Simulation summary

monoclinic Sc4GeAs2Se (space group P2/m, #10) by r2SCAN meta-GGA → DOS at the Fermi level 0.15 per eV per atom